TaRu2Al [P4/mmm, #123]; PBEsol; elastic Debye temperature 449.4 K
ordered Mg0.5Zn0.5S0.5Se0.5 [Pmm2, #25], +2.4% biaxial strain in the (010) plane, other dimensions held; GLLB-SC; hole mass (harmonic mean over directions) 0.510 m_e
α-GeTe [R3m], +3% biaxial strain in the (11-20) plane, other dimensions held; PBEsol; energy relative to the unstrained cell 14.31 meV/atom; mean in-plane stress, positive in tension 2.671 GPa
Ge2SiC [P-4m2, #115], +1.5% biaxial strain in the (001) plane; r²SCAN+rVV10; computed band gap 0.00 eV